Simulation summary

r²SCAN run on orthorhombic perovskite BTO, +3.38% shear strain between [100] and [001] finished: calculated band gap = 2.81 eV [lab value: BaTiO3 (P4mm): band gap 3.1 eV (undoped, approximate)]
LDA run on KCd4Sb3 (P4/mmm) finished: bulk modulus = 34 GPa
N12 run on Lu4CS3 (I4/mmm), on the lattice of Sc4CS3 finished: density of states within about 0.2 eV of the Fermi level = 0.237 states/eV per atom
N12 run on K2ThCu2S4 (C2/m) (remark: without LO-TO splitting) finished: highest zone-center phonon frequency = 309 cm⁻¹
PBEsol run on TiPtNiZn (I-4m2), -2.25% uniaxial strain along [100], other dimensions held (remark: without LO-TO splitting) finished: highest zone-center phonon frequency = 294 cm⁻¹
HSE06 run on SrHg2Si2 (I4/mmm) finished: lowest optical phonon at the zone centre (negative if imaginary) = -77.27 cm⁻¹
PBEsol run on CsNaPH (P3m1) finished: shear modulus (Hill average) = 9.68 GPa, Young's modulus (Hill average) = 24.29 GPa, elastic constant C11 = 37.73 GPa, elastic constant C12 = 15.19 GPa, elastic constant C13 = 8.16 GPa
HISS run on VGeO4 (I-4), -3% uniaxial strain along [001] finished: largest spin moment on one atom = 0.799 μB, energy relative to the unstrained cell = 2.574 meV/atom, uniaxial stress, positive in tension = -1.408 GPa